Simulation summary

Calculations on Cl5Ga3O (space group #2) with r2SCAN+rVV10 yield a shear modulus of 5 GPa and a Young's modulus of 13 GPa.
Calculations on VCrAlGe (space group F-43m) with r2SCAN yield a largest atomic moment of 3.16 μB, a magnetisation of 0.04 T, a size of the spin polarisation at Fermi level of 16 % and a lead of parallel spins over the best other order of -164 meV per magnetic atom.
With r2SCAN, we obtain for RbPtIr2O6 (space group Cmmm) a magnetic moment of 0.0 μB/atom.
Calculations on Cl3W (space group #189) with HSE06+D3 yield a theoretical band gap of 2.4 eV.
With r2SCAN+U, harmonic, we obtain for Ba3NiO4 (space group #47) a lowest optical phonon at Γ (negative if imaginary) by r2SCAN+U of 70 cm⁻¹, a highest phonon at Γ without the LO shift by r2SCAN+U of 504 cm⁻¹, a lowest phonon among the waves that double the cell (negative if imaginary) by r2SCAN+U of 39 cm⁻¹, a most imaginary phonon (negative, or 0 if there is none) by r2SCAN+U of 0 cm⁻¹, a top of the phonon spectrum by r2SCAN+U of 580 cm⁻¹ and a mean phonon frequency by r2SCAN+U of 226 cm⁻¹.
Calculations on wurtzite OZn with r2SCAN yield a lattice thermal conductivity in its best direction at 300 K by the Boltzmann equation in r2SCAN of 53.28 W/(m K).
With r2SCAN, we obtain for cubic Y2O3 (space group Ia-3) a density of 5.02 g/cm³, an energy above competing phases of -550 meV/atom and a cohesive energy of 7.22 eV/atom. When it is measured, the density is 5.03 g/cm³ (cubic, theoretical density) and the cohesive energy is 7.257 eV per atom (heats of formation).
Calculations on KAl2GeAs (space group P21/c) with r2SCAN+rVV10 yield a density of 3.33 g/cm³, an energy above competing phases of -33 meV/atom and a cohesive energy of 3.55 eV/atom.
With r2SCAN+rVV10, we obtain for the (01-12) surface of Na2Sn2Br3Cl3 (space group R3) (another cut) a surface energy of 0.2 J/m2.
With r2SCAN, we obtain for hexagonal ErGaO3 a shear modulus of 85 GPa and a Young's modulus of 222 GPa.
Calculations on Cu3Mg2Zn (space group #212) with phonons alone in r2SCAN, at 300 K yield a mean free path of electrons at 300 K in r2SCAN, with any correction for spin-orbit coupling of 16.1 nm and a phonon-limited resistivity at 300 K of 6.17 μΩ cm.
With r2SCAN, we obtain for HgZn2Se3 (space group Cc) a magnetic moment of 0.0 μB/atom.